Relaxed structures from a DFT study of S on W's site at the 1/2⟨111⟩ edge dislocation in W (Im-3m)

They can include metastable forms and reference structures, such as a clean host or a free molecule. Learned potentials proposed many of the starting structures, and made any amorphous part.

The defect in the dipole's cell (SW608), relaxed in PBEsol with the first 428 atoms held:
609
Lattice="39.8148 0 0 0.4843 31.2347 -2.5757 0 0 7.7272" pbc="T T T"
W 0.711 15.689 -1.291
W 3.355 15.82 -1.294
W 6.01 15.929 -1.294
W 14.012 15.882 -1.284
W 8.679 15.984 -1.291
W 11.351 15.967 -1.287
W 27.293 19.743 -1.307
W 29.903 19.706 -1.28
W 32.508 19.807 -1.268
W 24.691 19.888 -1.308
W 22.074 20.048 -1.298
W 35.114 19.969 -1.275
W 37.748 20.111 -1.284
W 0.592 20.234 -1.29
W 19.429 20.182 -1.291
W 3.272 20.339 -1.292
W 16.762 20.297 -1.286
W 5.967 20.417 -1.292
W 11.377 20.444 -1.288
W 14.076 20.389 -1.286
W 8.672 20.455 -1.29
W 28.317 24.322 -1.302
W 25.301 24.433 -1.316
W 34.634 24.493 -1.264
W 22.467 24.559 -1.307
W 37.432 24.606 -1.277
W 0.388 24.712 -1.285
W 19.688 24.675 -1.297
W 3.152 24.807 -1.289
W 16.925 24.777 -1.291
W 5.909 24.88 -1.291
W 8.663 24.918 -1.29
W 11.415 24.911 -1.289
W 14.168 24.861 -1.289
W 28.538 28.661 -1.29
W 31.413 28.692 -1.287
W 25.661 28.755 -1.287
W 34.294 28.822 -1.287
W 22.781 28.905 -1.29
W 19.92 29.047 -1.291
W 37.164 28.962 -1.287
W 40.011 29.091 -1.287
W 3.028 29.21 -1.289
W 17.08 29.177 -1.29
W 5.849 29.31 -1.29
W 14.257 29.289 -1.29
W 8.653 29.368 -1.291
W 11.45 29.361 -1.29
W 31.744 24.36 -1.244
W 5.374 9.097 -0.057
W 7.901 9.272 -0.063
W 26.541 22.045 -0.076
W 0.574 0.068 -0.001
W 17.627 0.074 -0.002
W 3.426 0.197 -0.001
W 14.772 0.211 -0.003
W 6.273 0.311 -0.003
W 11.928 0.324 0
W 9.102 0.365 -0.002
W 37.372 4.295 -0.003
W 0.37 4.408 -0.006
W 3.21 4.536 -0.01
W 6.105 4.687 -0.01
W 12.079 4.715 -0.001
W 9.093 4.819 0
W 37.193 8.722 -0.002
W 39.901 8.827 -0.008
W 2.76 8.949 -0.023
W 10.375 9.293 0.041
W 37.052 13.234 0.002
W 39.701 13.363 0
W 2.523 13.502 -0.004
W 5.157 13.643 -0.005
W 7.801 13.742 -0.004
W 13.098 13.666 0.002
W 10.452 13.753 0
W 31.679 17.526 0.002
W 34.318 17.644 0.003
W 36.952 17.787 0.001
W 18.472 17.949 0.001
W 39.592 17.923 -0.003
W 2.43 18.047 -0.005
W 5.097 18.148 -0.005
W 15.82 18.071 0.002
W 7.779 18.21 -0.003
W 10.468 18.217 0
W 13.151 18.166 0.002
W 29.042 21.943 -0.008
W 23.981 22.227 -0.038
W 34.084 22.199 0.041
W 36.724 22.337 0.015
W 21.334 22.366 -0.014
W 18.644 22.481 -0.005
W 39.41 22.452 0.003
W 2.308 22.552 -0.002
W 5.031 22.632 -0.004
W 15.933 22.578 -0.001
W 7.758 22.681 -0.003
W 10.486 22.687 -0.001
W 13.212 22.651 0
W 27.516 26.477 0.012
W 30.499 26.459 -0.01
W 24.566 26.638 -0.007
W 33.462 26.607 0.008
W 21.699 26.785 -0.009
W 36.336 26.751 0.008
W 18.875 26.91 -0.005
W 39.164 26.873 0.003
W 2.158 26.983 0
W 16.072 27.02 -0.002
W 4.952 27.076 -0.002
W 7.733 27.134 -0.003
W 10.508 27.145 -0.002
W 13.285 27.104 -0.001
W 33.269 30.965 0
W 36.119 31.087 -0.002
W 38.972 31.217 -0.001
W 12.895 9.13 0.063
W 31.534 22.019 0.076
W 7.845 6.914 1.249
W 33.685 1.962 1.288
W 36.509 2.071 1.286
W 39.346 2.193 1.285
W 2.385 2.325 1.284
W 13.895 2.44 1.286
W 5.261 2.468 1.286
W 8.141 2.579 1.282
W 11.014 2.568 1.288
W 36.365 6.465 1.286
W 39.13 6.564 1.281
W 2.091 6.674 1.271
W 4.908 6.789 1.259
W 11.331 6.902 1.325
W 36.219 10.936 1.29
W 38.894 11.047 1.287
W 1.731 11.175 1.279
W 4.355 11.326 1.27
W 6.958 11.479 1.267
W 9.565 11.543 1.288
W 12.173 11.461 1.306
W 33.473 15.345 1.292
W 36.124 15.464 1.291
W 38.766 15.598 1.287
W 1.592 15.734 1.284
W 14.896 15.844 1.292
W 4.239 15.86 1.281
W 12.24 15.945 1.29
W 6.899 15.955 1.283
W 9.57 15.986 1.287
W 28.16 19.714 1.275
W 30.771 19.728 1.302
W 25.556 19.831 1.266
W 33.374 19.86 1.307
W 22.949 19.998 1.275
W 35.988 20.02 1.298
W 20.313 20.139 1.283
W 38.631 20.154 1.289
W 1.483 20.271 1.284
W 17.653 20.261 1.288
W 4.169 20.369 1.283
W 6.868 20.435 1.285
W 12.278 20.431 1.289
W 14.973 20.361 1.29
W 9.574 20.457 1.287
W 29.625 24.324 1.299
W 26.275 24.381 1.25
W 32.724 24.407 1.321
W 23.402 24.52 1.266
W 35.573 24.531 1.308
W 20.612 24.637 1.277
W 38.357 24.643 1.295
W 1.309 24.746 1.289
W 17.845 24.745 1.283
W 4.072 24.835 1.286
W 15.086 24.836 1.286
W 6.828 24.898 1.285
W 9.58 24.921 1.286
W 12.332 24.899 1.287
W 26.622 28.713 1.289
W 29.496 28.659 1.29
W 32.372 28.73 1.287
W 23.739 28.855 1.287
W 35.253 28.87 1.289
W 20.871 29.001 1.285
W 38.115 29.006 1.289
W 1.141 29.131 1.288
W 18.025 29.135 1.285
W 3.97 29.246 1.286
W 6.786 29.336 1.285
W 12.383 29.343 1.285
W 15.196 29.255 1.286
W 9.586 29.374 1.285
W 3.644 8.994 2.544
W 6.228 9.16 2.504
W 8.746 9.3 2.54
W 27.375 21.99 2.507
W 24.843 22.174 2.525
W 1.525 0.112 2.575
W 4.377 0.238 2.574
W 15.724 0.166 2.573
W 7.218 0.338 2.571
W 12.874 0.291 2.574
W 10.042 0.362 2.574
W 35.505 4.226 2.575
W 38.308 4.331 2.572
W 1.313 4.449 2.568
W 4.167 4.583 2.566
W 7.089 4.737 2.574
W 13.058 4.661 2.581
W 10.076 4.81 2.566
W 38.098 8.755 2.572
W 0.982 8.865 2.564
W 13.754 9.07 2.625
W 11.222 9.255 2.642
W 35.28 13.158 2.579
W 37.936 13.276 2.577
W 0.766 13.408 2.574
W 3.401 13.55 2.571
W 13.976 13.623 2.578
W 6.037 13.683 2.571
W 11.336 13.732 2.577
W 8.685 13.758 2.573
W 32.56 17.559 2.578
W 35.196 17.692 2.578
W 37.831 17.834 2.575
W 0.66 17.966 2.572
W 16.705 18.033 2.577
W 3.317 18.084 2.57
W 14.043 18.138 2.578
W 5.99 18.174 2.571
W 8.675 18.219 2.573
W 11.364 18.205 2.576
W 29.852 21.943 2.608
W 32.369 22.081 2.645
W 34.953 22.248 2.605
W 22.222 22.323 2.556
W 19.544 22.444 2.569
W 37.614 22.377 2.585
W 0.498 22.487 2.577
W 16.838 22.548 2.574
W 3.215 22.581 2.572
W 14.12 22.63 2.576
W 5.939 22.653 2.572
W 8.667 22.688 2.573
W 11.395 22.68 2.575
W 28.518 26.434 2.583
W 31.505 26.505 2.575
W 25.536 26.583 2.568
W 22.649 26.739 2.566
W 34.427 26.659 2.583
W 37.282 26.793 2.581
W 19.814 26.871 2.57
W 40.102 26.911 2.577
W 3.09 27.016 2.574
W 17.005 26.986 2.572
W 5.88 27.1 2.573
W 8.658 27.144 2.573
W 11.433 27.137 2.574
W 14.212 27.08 2.574
W 34.218 31.004 2.575
W 37.07 31.13 2.574
W 3.022 6.712 3.841
W 5.87 6.835 3.829
W 5.223 11.382 3.842
W 7.826 11.514 3.846
W 26.424 19.783 3.842
W 23.821 19.945 3.847
W 27.263 24.342 3.824
W 24.346 24.479 3.839
W 21.538 24.598 3.849
W 34.625 1.996 3.863
W 37.454 2.111 3.861
W 0.48 2.236 3.86
W 3.342 2.372 3.86
W 14.856 2.39 3.862
W 6.223 2.512 3.862
W 11.973 2.532 3.86
W 9.099 2.584 3.859
W 37.286 6.497 3.86
W 0.238 6.599 3.854
W 8.96 6.919 3.85
W 12.319 6.864 3.899
W 37.113 10.971 3.865
W 39.78 11.088 3.86
W 2.609 11.222 3.852
W 13.041 11.413 3.883
W 10.437 11.53 3.874
W 34.358 15.382 3.868
W 37.005 15.508 3.865
W 39.646 15.643 3.862
W 2.473 15.778 3.858
W 15.778 15.802 3.867
W 5.124 15.897 3.857
W 13.127 15.916 3.867
W 7.788 15.974 3.86
W 10.46 15.981 3.864
W 29.031 19.7 3.86
W 31.639 19.763 3.882
W 34.242 19.916 3.879
W 21.195 20.095 3.856
W 36.866 20.067 3.87
W 18.542 20.222 3.863
W 39.518 20.195 3.863
W 2.377 20.306 3.859
W 15.868 20.331 3.865
W 5.068 20.395 3.859
W 7.77 20.447 3.861
W 13.178 20.412 3.865
W 10.476 20.453 3.863
W 30.748 24.329 3.899
W 33.686 24.453 3.89
W 36.505 24.568 3.879
W 18.767 24.71 3.857
W 39.28 24.678 3.868
W 2.231 24.778 3.863
W 16.005 24.808 3.861
W 4.99 24.859 3.861
W 7.746 24.911 3.861
W 10.498 24.919 3.862
W 13.25 24.882 3.862
W 27.58 28.676 3.862
W 30.454 28.664 3.868
W 24.7 28.804 3.863
W 33.333 28.774 3.864
W 36.209 28.917 3.865
W 21.824 28.954 3.861
W 39.063 29.049 3.864
W 18.971 29.092 3.86
W 2.086 29.171 3.863
W 16.137 29.217 3.861
W 4.91 29.28 3.861
W 13.319 29.319 3.861
W 7.72 29.356 3.861
W 10.518 29.371 3.861
W 16.676 0.12 5.149
W 5.325 0.277 5.149
W 13.822 0.253 5.149
W 8.161 0.356 5.148
W 36.438 4.259 5.149
W 39.246 4.369 5.146
W 2.259 4.491 5.142
W 5.133 4.634 5.141
W 11.078 4.768 5.137
W 39.001 8.79 5.146
W 1.873 8.905 5.135
W 4.513 9.043 5.108
W 7.064 9.223 5.073
W 1.645 13.455 5.149
W 4.278 13.598 5.146
W 6.918 13.717 5.147
W 38.711 17.879 5.149
W 1.544 18.008 5.147
W 4.206 18.118 5.146
W 6.884 18.195 5.147
W 28.222 21.951 5.107
W 25.703 22.115 5.086
W 23.107 22.277 5.124
W 20.442 22.406 5.141
W 17.742 22.515 5.148
W 4.122 22.608 5.147
W 6.848 22.669 5.148
W 29.501 26.424 5.149
W 23.604 26.691 5.143
W 20.755 26.829 5.144
W 17.939 26.949 5.147
W 6.806 27.119 5.148
W 9.583 27.148 5.149
W 15.141 27.052 5.149
W 39.438 0.025 5.15
W 2.475 0.155 5.151
W 10.984 0.347 5.151
W 14.028 4.606 5.156
W 8.095 4.783 5.159
W 36.287 8.69 5.151
W 12.057 9.2 5.225
W 9.556 9.3 5.156
W 36.167 13.195 5.154
W 38.819 13.319 5.152
W 14.854 13.577 5.154
W 12.218 13.703 5.154
W 9.568 13.762 5.15
W 33.439 17.599 5.154
W 36.074 17.739 5.153
W 17.589 17.992 5.153
W 14.932 18.106 5.154
W 9.572 18.221 5.15
W 12.259 18.189 5.153
W 30.696 21.97 5.212
W 33.223 22.145 5.207
W 35.836 22.293 5.172
W 38.511 22.415 5.157
W 1.403 22.52 5.151
W 15.027 22.606 5.151
W 9.577 22.69 5.15
W 12.304 22.668 5.151
W 26.515 26.529 5.15
W 32.489 26.555 5.159
W 35.384 26.706 5.16
W 38.225 26.834 5.155
W 1.223 26.947 5.152
W 4.022 27.047 5.15
W 12.358 27.123 5.15
W 32.322 30.931 5.152
W 35.168 31.045 5.15
W 38.021 31.173 5.15
W 35.567 2.032 6.438
W 38.399 2.151 6.436
W 1.431 2.28 6.436
W 15.814 2.339 6.439
W 4.301 2.42 6.437
W 12.933 2.49 6.436
W 7.182 2.55 6.436
W 10.057 2.582 6.439
W 38.208 6.53 6.435
W 1.163 6.636 6.426
W 3.961 6.749 6.413
W 6.849 6.882 6.393
W 38.005 11.008 6.439
W 0.849 11.131 6.433
W 3.483 11.273 6.424
W 6.089 11.435 6.417
W 8.694 11.537 6.429
W 35.241 15.422 6.443
W 37.886 15.553 6.44
W 13.293 6.811 6.466
W 10.273 6.922 6.451
W 13.906 11.357 6.457
W 11.304 11.501 6.455
W 19.298 15.622 -1.288
W 16.659 15.758 -1.285
W 26.313 8.575 -0.065
W 26.234 4.122 0.004
W 29.012 4.096 0.002
W 31.787 4.124 0.001
W 23.46 4.194 -0.005
W 34.573 4.195 0
W 20.662 4.297 -0.004
W 17.84 4.415 0.003
W 14.993 4.554 0.006
W 23.573 8.636 0.02
W 29.021 8.553 -0.003
W 31.744 8.573 0.004
W 34.474 8.634 0.001
W 20.864 8.73 0.003
W 18.159 8.839 0.008
W 15.492 8.967 0.025
W 26.333 13.048 0.004
W 29.022 13.02 0.003
W 31.71 13.046 0.003
W 23.666 13.136 -0.006
W 34.389 13.124 0.003
W 21.01 13.252 -0.008
W 18.364 13.385 -0.002
W 15.732 13.527 0.003
W 26.379 17.539 -0.004
W 29.029 17.482 -0.001
W 23.743 17.667 -0.004
W 21.112 17.812 -0.002
W 27.611 30.896 -0.002
W 30.434 30.887 0.002
W 24.772 30.993 0
W 21.92 31.124 0
W 25.273 1.928 1.29
W 28.075 1.874 1.287
W 30.875 1.887 1.288
W 22.459 2.027 1.288
W 19.623 2.153 1.288
W 16.771 2.291 1.288
W 28.09 6.331 1.293
W 30.846 6.333 1.29
W 22.556 6.41 1.288
W 25.336 6.379 1.292
W 33.604 6.383 1.288
W 19.821 6.53 1.287
W 17.062 6.65 1.302
W 14.25 6.765 1.31
W 25.402 10.807 1.296
W 28.108 10.781 1.292
W 30.821 10.794 1.29
W 33.526 10.847 1.29
W 22.695 10.943 1.288
W 20.046 11.029 1.283
W 17.401 11.145 1.295
W 14.775 11.3 1.302
W 25.467 15.324 1.285
W 28.133 15.258 1.285
W 30.807 15.268 1.289
W 22.818 15.443 1.284
W 20.176 15.577 1.286
W 17.539 15.713 1.29
S 24.694 8.58 2.226
W 18.581 0.029 2.574
W 27.162 4.104 2.573
W 29.936 4.099 2.575
W 32.715 4.143 2.576
W 24.383 4.175 2.577
W 21.585 4.251 2.573
W 18.783 4.374 2.578
W 15.947 4.506 2.583
W 27.17 8.561 2.58
W 29.917 8.554 2.577
W 32.654 8.59 2.577
W 21.772 8.696 2.564
W 35.379 8.661 2.577
W 19.075 8.8 2.579
W 16.376 8.921 2.594
W 27.229 13.038 2.572
W 29.918 13.022 2.577
W 24.551 13.097 2.574
W 32.605 13.067 2.578
W 21.885 13.222 2.57
W 19.243 13.339 2.573
W 16.608 13.478 2.577
W 27.261 17.51 2.572
W 29.911 17.483 2.577
W 24.62 17.619 2.572
W 21.989 17.764 2.574
W 19.353 17.904 2.576
W 28.553 30.881 2.576
W 31.378 30.904 2.578
W 25.72 30.952 2.575
W 22.871 31.078 2.576
W 20.016 31.216 2.575
W 26.211 1.899 3.864
W 29.008 1.87 3.863
W 31.809 1.907 3.864
W 23.4 1.994 3.863
W 20.574 2.112 3.867
W 17.725 2.244 3.865
W 26.274 6.319 3.898
W 29.017 6.323 3.865
W 31.765 6.347 3.863
W 23.519 6.414 3.852
W 34.524 6.408 3.864
W 20.761 6.507 3.864
W 17.991 6.608 3.872
W 15.194 6.725 3.884
W 26.319 10.834 3.893
W 29.02 10.784 3.864
W 31.724 10.805 3.864
W 23.626 10.889 3.858
W 34.426 10.873 3.866
W 20.952 10.977 3.86
W 18.289 11.103 3.866
W 15.649 11.246 3.875
W 26.356 15.298 3.86
W 29.025 15.255 3.862
W 31.697 15.287 3.866
W 23.701 15.397 3.859
W 21.059 15.527 3.864
W 18.419 15.668 3.865
W 22.533 4.242 5.14
W 25.39 8.592 5.135
W 28.099 8.556 5.147
W 22.667 8.67 5.148
W 22.781 13.159 5.14
W 20.127 13.289 5.148
W 28.144 17.49 5.149
W 25.499 17.578 5.148
W 22.866 17.715 5.148
W 26.666 30.921 5.149
W 25.313 4.132 5.157
W 28.086 4.097 5.152
W 30.861 4.109 5.152
W 33.643 4.167 5.151
W 19.725 4.34 5.152
W 16.899 4.461 5.157
W 30.832 8.562 5.153
W 33.563 8.61 5.154
W 19.953 8.764 5.16
W 17.268 8.878 5.159
W 14.617 9.017 5.189
W 28.124 13.025 5.152
W 30.814 13.032 5.153
W 25.446 13.084 5.155
W 33.498 13.093 5.154
W 17.487 13.429 5.151
W 30.796 17.5 5.153
W 20.232 17.86 5.151
W 29.494 30.876 5.151
W 23.823 31.033 5.152
W 20.969 31.171 5.15
W 27.145 1.882 6.44
W 29.942 1.875 6.44
W 32.746 1.932 6.44
W 24.335 1.959 6.438
W 21.516 2.07 6.44
W 18.676 2.198 6.44
W 27.188 6.319 6.444
W 29.932 6.325 6.441
W 24.425 6.39 6.435
W 32.686 6.363 6.44
W 35.443 6.435 6.438
W 21.671 6.473 6.437
W 18.908 6.571 6.446
W 24.516 10.848 6.438
W 27.224 10.809 6.442
W 29.923 10.787 6.44
W 32.627 10.825 6.441
W 21.833 10.944 6.436
W 35.323 10.903 6.441
W 19.167 11.062 6.439
W 16.523 11.195 6.447
W 27.246 15.277 6.438
W 29.916 15.258 6.441
W 32.585 15.313 6.443
W 24.583 15.357 6.434
W 21.937 15.484 6.436
W 16.13 6.686 6.455
